DFT results

Compound, Space group, Method, E_form [eV per atom]
MgMnTi2O6, R3, r²SCAN+U, -3.0